First-principles data

Formula; Case; Theory; Remark; Result
borosilicate glass with a 4:15 molar ratio of boron to silicon (model composition Si30B8O72); one N2 molecule; transition-state theory on r2SCAN+rVV10; "not checked against measurements; the glass is a bond-switching model; may hold only below about 10^5 Pa; uncertain by an order of magnitude or more; a real film may be far more permeable"; lg P at 25 °C (permeability P in mol/(m·s·Pa), dilute permeant, median over 5 cells) -27.3
zircon-type HfSiO4; N(O)-P(Si) complex, charge +1, spin 1/2, about Cs symmetry, nucleus: O with 1 P at 1.54 Å and 2 Hf at 2.21 to 2.36 Å, 2.66 Å from the atom with the most spin, mean of 2 alike; HSE06; -; "isotropic ¹⁷O HFCC -2.88 MHz; anisotropic ¹⁷O hyperfine coupling constant b (A∥ = a + 2b) -5.34 MHz; nuclear quadrupole coupling constant of ¹⁷O -5.42 MHz; quadrupole asymmetry parameter 0.42; N↑ − N↓ in the atom's Voronoi cell 0.026 electrons; integrated s spin density inside the atomic PAW sphere 0.001 electrons"